## La5In2As in I4/mcm, Ge substituting for As, 1 in 4
DFT-HSE06 results
density of states within about 0.4 eV of the Fermi energy: 0.723 states/eV per atom

## La8SnBi3Te4 in R-3m, neutral La vacancy (next to 3 Bi and 3 Te), 32-atom cell
DFT-HSE06 results
density of states within about 0.4 eV of the Fermi energy: 0.242 states/eV per atom

## BHfN4Zr4 in Cm
DFT-PBEsol results
density of states within about 0.4 eV of the Fermi energy: 0.273 states/eV per atom
alloy formation enthalpy from the I4/m parent compounds Hf5BN4 and Zr5BN4: 0.372 meV per atom

## ScY2Zn in P4mm, calcium-on-yttrium substitution (next to 1 Sc, 8 Y and 4 Zn), substituted fraction x = 1/16
DFT-r2SCAN results
density of states within about 0.4 eV of the Fermi energy: 1.174 states/eV per atom

## Sn4SiGe5 in Cm, neutral Si-on-Ge antisite (site 5 of 5), 30-atom cell
DFT-HSE06 results
density of states within about 0.4 eV of the Fermi energy: 0.033 states/eV per atom

## Au7LaZn5 in C2, neutral gold vacancy defect (next to 9 Au, 1 La and 4 Zn), cell size N_atoms = 26
DFT-PBEsol results
density of states within about 0.4 eV of the Fermi energy: 0.383 states/eV per atom

## IrNi2Sb6 in P-31m, Co substituting for Ni, 1 in 6
optB88-vdW results
density of states within about 0.4 eV of the Fermi energy: 0.406 states/eV per atom

## Au3In4 in I-43d, Cu substituting for Au, 1 in 12
DFT-PBEsol results
remark: doubtful
density of states within about 0.4 eV of the Fermi energy: 0.294 states/eV per atom